Computed values

crystal, symmetry, system, method, remark, result
ZnCdGeSiAs4, I-4, -, MACE-MPA-0 (machine-learned potential), -, volume 24 Å³/atom
Ag2 Au2 Se1 Te1, No. 35, -, optB88-vdW, -, volume 26 Å³/atom
C1 Ga1 Hf1 Ta1, No. 164, -, r²SCAN+SOC, -, density of states within about 0.2 eV of the Fermi level 0.287 states/eV per atom
Y2AuZn, P4/mmm, -, r²SCAN, -, volume 23 Å³/atom
Mn1 O1 Zr3, No. 221, under uniaxial strain of -2% in the [110] direction, HSE06, -, volume 18 Å³/atom
H2 Na2 S1 Se1, No. 6, -, optB88-vdW, doubtful, hole mass (harmonic mean over directions) 0.755 m_e
As1 Ga2 In2 N3, No. 156, -, r²SCAN+D4, -, density of states within about 0.2 eV of the Fermi level 0.069 states/eV per atom
V4Ga2CN, P-3m1, -, WC, doubtful: it includes the strain energy of another functional's geometry, formation energy -0.7 eV/atom
AsNO, P32, -, PBEsol, without LO-TO splitting, highest zone-center phonon 971 cm-1
Cd1 In1 P1 Se1, No. 160, -, PBEsol, without LO-TO splitting, highest zone-center phonon 301 cm-1
K1 Sc1 Te2, No. 113, -, evGW@r²SCAN, -, calculated smallest direct gap 2.505 eV
Cd1 O6 Sr2 Zn3, No. 5, -, HSE06, -, formation energy -1.8 eV/atom
Au3 In3 Pd2, No. 189, -, AM05, -, density of states within about 0.2 eV of the Fermi level 0.240 states/eV per atom
Ag3 O1, No. 162, -, optB88-vdW, -, formation energy -0.2 eV/atom
Ir1 Rh2 Ti3, No. 123, -, r²SCAN, -, formation energy -0.8 eV/atom
O1 Se1 Si1, No. 24, -, r²SCAN, doubtful: the cell and its end members may not have kept one structure, energy of mixing from SiO2 and SiSe2 in the I-42d structure 146.4 meV/atom
In2 O1 Ti6, No. 164, -, HISS, doubtful: the cell is unstable against strain in DFT, bulk modulus 143 GPa
Co2CdGe2, P-3m1, -, SevenNet-l3i5 (machine-learned potential), -, elastic constant C44 25.60 GPa; Poisson's ratio (Hill average) 0.363; longitudinal speed of sound in a polycrystal 4.575 km/s; transverse speed of sound in a polycrystal 2.121 km/s; elastic Debye temperature 286.6 K
Co3 Ta1 Ti4, No. 123, under uniaxial strain of -0.8% in the [110] direction, PBEsol, without LO-TO splitting, highest zone-center phonon 321 cm-1
Al1 As4 B1 In2, No. 38, cell parameters taken from In2AlBP4, r²SCAN, -, lowest optical phonon at the zone centre (negative if imaginary) 34.90 cm⁻¹
Al1 Hf2, No. 194, -, HSE06, -, volume 20 Å³/atom
ordered Mg0.8Zn0.2O, No. 71, at a pressure of 6 GPa, B3LYP, -, calculated smallest direct gap 6.187 eV
Ca1 Li2 Si1, No. 216, -, HSE06, -, calculated band gap 0.6 eV
Hg1 Mg1 P4 Sn2, No. 82, "uniaxially strained by +1.6% along [001], zero transverse strain", LAK, -, calculated band gap 1.3 eV